Q: What does r2SCAN+rVV10 give for C16H4AgCl4N8 (I41/a, #88)?
A: The product of resistivity and electron mean free path along the least favourable axis is 480 ×10⁻¹⁶ Ω m².

Q: What does hybrid DFT (HSE06) give for SrAlSbO5 (C2/c)?
A: The theoretical energy gap is 4.72 eV.

Q: What does DFT (r2SCAN) give for Ti4SnC2Bi (P-6m2, #187)?
A: The unscreened free-electron (Drude) plasma energy is 4.82 eV, the smallest principal Drude plasma energy ħω_p is 1.98 eV, the first (lowest) plasmon energy is 16.13 eV, the solar absorptance of an opaque sample is 43 %, the visible light transmittance of a 10 nm film is 28 % and the hyperbolic window width is 0.00 eV.

Task: estimate the DFT (r2SCAN) result for La2Ir3Ge (R-3m).
Answer: 400–700 nm absorption cross section per volume of a sphere in water in the small-particle limit 14 μm²/μm³ and 700–1350 nm absorption cross section per volume of a sphere in water in the small-particle limit 4.3 μm²/μm³

Q: What does DFT (r2SCAN) give for Cu3Te2 (P-421m)?
A: The unscreened free-electron (Drude) plasma energy is 2.83 eV, the smallest principal Drude plasma energy ħω_p is 2.60 eV, the first (lowest) plasmon energy is 15.95 eV, the solar absorptance of an opaque sample is 63 %, the visible light transmittance of a 10 nm film is 62 % and the hyperbolic window width is 0.00 eV.

Q: What does r2SCAN+rVV10 give for C15H10N2S (P-1, #2)?
A: The conduction-band effective mass is 2.90 m0.

Q: What does r2SCAN+rVV10 give for Rb4OIBr (Cmcm, #63)?
A: The mean Rb Bader volume is 29.3 Å3, the mean O Bader volume is 19.8 Å3, the mean I Bader volume is 60.7 Å3 and the mean Br Bader volume is 51.4 Å3.

Task: estimate the r2SCAN+rVV10 result for C7H14ClNS2Sn (P-1, #2).
Answer: theoretical Eg^dir (with SOC) 3.73 eV

Q: What does DFT (r2SCAN) give for ScCuAu4Al2 (R-3m, #166)?
A: The mean Bader charge on scandium atoms is 1.67 e, the mean Bader charge on copper atoms is 0.33 e, the mean Bader charge on gold atoms is -1.38 e and the mean Bader charge on aluminum atoms is 1.76 e.

Task: estimate the r2SCAN+rVV10 result for GePS (Pnna).
Answer: mean Ge Bader volume 14.8 Å3, mean P Bader volume 23.8 Å3 and mean S Bader volume 28.8 Å3

Q: What does DFT (r2SCAN) give for NbCuAl (Amm2, #38)?
A: The formation energy per atom is -0.33 eV/atom.

Task: estimate the DFT (r2SCAN) result for NbMoFe4 (F-43m, #216).
Answer: V/N 13.3 Å³/atom

Task: estimate the DFT (r2SCAN) result for La2In3Sn (Pmm2, #25).
Answer: n(In 5p) per atom summed over filled states 2.2, centre of gravity of the occupied In 5p states with respect to the Fermi energy -2.55 eV, n(Sn 5s) per atom summed over filled states 1.2, centre of gravity of the occupied Sn 5s states with respect to the Fermi energy -8.03 eV, n(Sn 5p) per atom summed over filled states 2.8 and centre of gravity of the occupied Sn 5p states with respect to the Fermi energy -2.73 eV

Q: What does DFT (r2SCAN) give for YbZrAs2 (R-3m, #166)?
A: The orbital-resolved DOS at EF for Yb 5d (eV⁻¹ per Yb atom) is 0.088, the orbital-resolved DOS at EF for Yb 4f (eV⁻¹ per Yb atom) is 0.99, the orbital-resolved DOS at EF for Zr 4d (eV⁻¹ per Zr atom) is 0.21, the orbital-resolved DOS at EF for As 4s (eV⁻¹ per As atom) is 0.001 and the orbital-resolved DOS at EF for As 4p (eV⁻¹ per As atom) is 0.12.

Q: What does DFT (r2SCAN) give for NbCoNiZn (F-43m, #216)?
A: The bulk modulus is 190 GPa.

Task: estimate the DFT (r2SCAN) result for Li3LaY2Se6 (C2/m, #12).
Answer: formation energy per atom -1.96 eV/atom